Within ωB97X-D3(BJ), gaseous NFCl2 (name: dichlorofluoroamine) is found to have a Hirshfeld charge on N of 0.01 e, a Hirshfeld charge on F of -0.06 e and a Hirshfeld partial charge on each chlorine atom of 0.03 e.
Within ωB97X-D3(BJ), gaseous FNO2⁻ (doublet, much stretched, anion of: nitryl fluoride) is found to have a Hirshfeld charge on N of 0.10 e, a Hirshfeld partial charge on each oxygen atom of -0.27 e, a Hirshfeld charge on F of -0.56 e, an unpaired spin population on nitrogen from Hirshfeld analysis of 0.41, a Hirshfeld spin population ρ_spin of each O of 0.18 and an unpaired spin population on fluorine from Hirshfeld analysis of 0.23.